DFT results

We ran r²SCAN on the (20-1) surface of Lu4Zr3O12 (space group P-1) and found that its surface energy σ is 1.25 J/m^2.
We ran r²SCAN on the (100) surface of LaFeGe3 (space group I4mm) and found that its surface energy σ is 0.96 J/m^2.
When the (001) face of Cu2 Mg1 S1 Si1 Te3 (space group #8) (differently terminated) is calculated with r2SCAN+rVV10 (remark: may be polar), the surface energy σ is 0.78 J/m^2.
When the (112) face of B1 Ni1 Rh2 Y1 (space group #123) (non-spin-polarized) is calculated with r²SCAN, the surface energy σ is 2.34 J/m^2.
When the (110) face of B1 Br1 Mg2 N2 (space group #15) is calculated with r²SCAN, the surface energy σ is 0.67 J/m^2.
We ran r²SCAN on the (100) surface of Mg6HfS8 (space group Fm-3m) and found that its surface energy σ is 0.52 J/m^2.
We ran r2SCAN+rVV10 on the (10$\bar{1}$2) face of Ba3 Bi2 Mg1 O9 (space group #194) and found that its surface energy σ is 1.17 J/m^2.
We ran r2SCAN+rVV10 on the (0001) face of I1 Pb2 Sb1 (space group #166) and found that its surface energy σ is 0.34 J/m^2.
When the (001) face of Bi1 Sc1 Se3 (space group #11) is calculated with r²SCAN, the surface energy σ is 0.27 J/m^2.
We ran r2SCAN+rVV10 on the (10$\bar{1}$1) face of Sn1 Te2 Tl1 (space group #164) and found that its surface energy σ is 0.38 J/m^2.
We ran r2SCAN+rVV10 on the (230) face of Li2 Mg1 S4 Sn1 (space group #31) and found that its surface energy σ is 0.47 J/m^2.
We ran r²SCAN on the (103) face of Ni1 O6 Sr2 Ta1 (space group #87) and found that its surface energy σ is 1.21 J/m^2.